DFT results

trigonal SnSi5C6 [P3m1, trigonal], B_C defect (site 1 of 6), 1 of 18 replaced
functional: GGA-PBE
remark: doubtful
net spin moment of the cell: 0.183 μB
largest spin moment on one atom: 0.015 μB

hexagonal NbMoS4 [P-6m2, hexagonal], Ta_Nb defect, 1 of 4 replaced
functional: PBE+D3(BJ)
substitution energy: -0.04 eV

rhombohedral Bi2Te2Se [R-3m, rhombohedral], 2D sheet, 2 ML
functional: DFT-LDA
ionization potential: 5.14 eV

(11-20) beta-potassium bismuth sulfide surface, 10.2 Å thick
functional: RPBE
remark: doubtful: it includes the strain energy of another functional's geometry
surface energy: 0.34 J/m²

rhombohedral SnSi4C5 [R3m, rhombohedral], In_Si defect (site 3 of 4), 1 of 16 replaced
functional: GGA-PBEsol
lattice constant a: 3.192 Å
lattice constant c: 39.59 Å
mean distance from the doped site to its 4 nearest neighbours: 2.131 Å
change in volume per atom: 2.262 %

tetragonal Zr2CN [P4/mmm, tetragonal]
functional: DFT-LDA
remark: doubtful: it includes the strain energy of another functional's geometry
energy of mixing from ZrN and ZrC in the Fm-3m structure: -43.97 meV/atom

brucite MgH2O2, 2D sheet, 1 layer thick
functional: PBE+D3
theoretical smallest direct gap: 4.041 eV

(0001) rhombohedral W4Mo surface [R-3m, rhombohedral], 4.5 Å thick
functional: AM05
work function: 3.50 eV

CoFe [Imma], (001) surface, 15.9 Å film
functional: GGA-PBE
work function: 4.88 eV

(0 0 1) monoclinic zirconia surface, 5.2 Å thick
functional: SevenNet-l3i5 (machine-learned potential)
surface energy: 1.00 J/m²
experimental value: ZrO2 (monoclinic, P21/c): mean surface energy 2.9 J/m² (surface enthalpy, hydrated surface, averaged over facets, calorimetry on nanoparticles)

(0 1 0) orthorhombic Li4AlTaO6 surface [Amm2, orthorhombic], 15.5 Å thick
functional: DFT-LDA
remark: doubtful: it includes the strain energy of another functional's geometry
surface energy: 0.62 J/m²

SrCd2As2 [P-3m1], (10-11) surface, 6.8 Å film
functional: HSE06@PBE
ionization potential: 4.23 eV